SrPbAc2O6 (#146) by r²SCAN shifted to the HSE06 gap → refractive index at 589 nm (across c) 2.09, refractive index at 589 nm (along c) 2.05
KPbMnCl6 (#15) by r²SCAN+U+rVV10 → sizes of spin moments (with spin-orbit coupling, Mn) 3.77 μB, net spin moment (with spin-orbit coupling) 4.00 μB per formula unit
Ca3NiAl3Sn2 (#189) by r2SCAN → nearest neighbours (Ni–Al) 2.72 Å, nearest neighbours (Ca–Ni) 2.90 Å, nearest neighbours (Al–Sn) 2.91 Å
C4H10CdCl4F6N2 (#15) by r²SCAN+SOC → r2SCAN gap with the coupling 4.41 eV
GaCrBr2F (#123) by r²SCAN+U → net magnetic moment 0.00 μB/atom
MgMnSnO4 (#74) by r²SCAN+U → elastic constant (C11) 203 GPa, elastic constant (C12) 78.1 GPa, elastic constant (C13) 111 GPa, elastic constant (C22) 281 GPa, elastic constant (C23) 116 GPa, elastic constant (C33) 205 GPa
La6Au2C (#14) by r2SCAN → states at the Fermi level per eV per atom of its element (La 5d) 0.94, states at the Fermi level per eV per atom of its element (La 4f) 0.089, states at the Fermi level per eV per atom of its element (Au 5d) 0.061, states at the Fermi level per eV per atom of its element (C 2p) 0.21
NaCoMnSe3 (#11) by r2SCAN → volume 22.6 Å³/atom